DFT (LDA) gives FeNi (R-3m) (remark: doubtful: it includes the strain energy of another functional's geometry) an energy relative to the CsCl type structure of -122.1 meV/atom. MACE-MPA-0 (machine-learned potential) gives L11 PtCo (R-3m) an energy relative to the CsCl type structure of -115.6 meV/atom.